{"formula": "LiAu2Cl3", "sg": "C2221", "xc": "an optimally tuned hybrid with spin-orbit coupling", "theoretical bandgap energy [eV]": 4.63}
{"formula": "K3Cu3AlF12", "sg": "R-3m, rhombohedral", "xc": "r2SCAN+rVV10", "mean atomic volume [Å^3/atom]": 12.8}
{"formula": "Ti6Os7P5", "sg": "P-6, hexagonal", "xc": "r²SCAN", "theoretical bandgap energy [eV]": 0.00}
{"formula": "KBaAg2Te4", "sg": "P4mm", "xc": "r2SCAN+rVV10", "density [g cm⁻³]": 6.11, "decomposition energy ΔEd (compound minus competing phases) [meV/atom]": -21, "E_coh [eV atom⁻¹]": 3.30, "total density of states (TDOS) at EF [per eV per atom]": 0.30}
{"formula": "lithium hydrogen sulfate", "sg": "P21, monoclinic", "xc": "GGA-PBE", "theoretical smallest direct band-gap energy Eg,dir [eV]": 5.71}
{"formula": "Tl2GeTe2", "sg": "R-3m, rhombohedral", "xc": "HSE", "theoretical bandgap energy [eV]": 0.08}
{"formula": "Cu3TaSe2S2", "sg": "Cmm2, orthorhombic", "xc": "GGA-PBE", "mean atomic volume [Å^3/atom]": 22.4}
{"formula": "Ac2NiPdO6", "sg": "C2/m, monoclinic", "xc": "r2SCAN+U", "E_f [eV atom⁻¹]": -2.42}